DFT results

amorphous SiO2 with 4.1 OH groups/nm², C atom (in a molecule with no bond to the surface; bonded to H, 2 C and Ru; one of 10 alike) of intact adsorbed RuCp2, coverage 0.69 per nm²
functional: PBEsol ΔSCF on r2SCAN+rVV10 geometries
remark: not checked against measurements; one small patch, and a learned potential made the glass; the surface is metastable, as it has a lower form
core-level C 1s binding-energy shift (relative to C bonded to H, 2 C and Ru in gaseous RuCp2): 0.16 eV